Simulation summary

According to HSE06 ΔSCF, an O atom (bonded to 2 Hf at 1.93 to 1.96 Å with an angle of 121°; 5.2 Å from the defect's centre; 0.3 Å into the monoclinic HfO2 from the interface) at interstitial H (charge -1; 1.3 Å into the amorphous SiO2 from the interface) in a stack of monoclinic HfO₂(001)/amorphous SiO₂ stack (remark: atoms' shifts narrowly missed their lab check; one small model of the interface) has a core-level O 1s binding-energy shift (relative to the same atom without the defect) of -0.19 eV.
At the PBE0-D3(BJ) level, gaseous [Ba(NEtMe)2]2 shows a shortest Ba-N distance (centre to ligand) of 2.453 Å, a longest Ba-N distance (centre to ligand) of 3.014 Å, an intrinsic atomic orbital charge on the central Ba of 1.84 e, a Bader charge on the central Ba of 1.50 e and a distance between the two central atoms of 3.625 Å.
At the HSE06 level, free-standing 2H-MoS₂ monolayer with an adsorbed Al atom (remark: such sites, shapes and spins missed their lab check) shows a net spin moment (charge +1) of 0.0 μB, a distance from the Al atom to its nearest neighbour, S (charge +1) of 2.65 Å, a height of the Al atom above the sheet's outer atomic plane (charge +1) of 1.90 Å, a Bader charge of the Al atom (charge +1) of 0.98 e, a net spin moment (charge 0) of 1 μB and a distance from the Al atom to its nearest neighbour, S (charge 0) of 2.60 Å.
According to rev-vdW-DF2, CH₃CHO* → CH₃CO* + H* on Al/Co-terminated CoAl(110) (remark: this method missed its lab check) has an activation barrier from the adsorbed reactant of 0.02 eV and an energy of the transition state relative to the gas-phase reactant of -1.50 eV.